Calculations on the initial uptake of MoO2Cl2 after the inhibitor acetylacetone (enol) (100 Pa; a layer with a one-molecule gap in each cell wherever it stays) on non-crystalline WO3 bearing 4.1 surface OH per nm² to mimic the native oxide of W metal in comparison with non-crystalline HfO2 bearing 6.7 surface OH per nm² (gas-phase precursor at a pressure of 10 Pa) with transition-state theory on ωB97M-V//r2SCAN+rVV10 (no better than guessing on published processes) (remark: r2SCAN+rVV10 missed its lab check on sticking probabilities; first steps on ideal surfaces, not a film's selectivity; one patch of a glass that a learned potential made; this approach missed its lab check on selectivity; uptake on HfO2 is rough; uptake on oxidised W is rough) yield a decimal log of the ratio of uptake rates on oxidized W and on HfO2 at 400 °C of -3.3.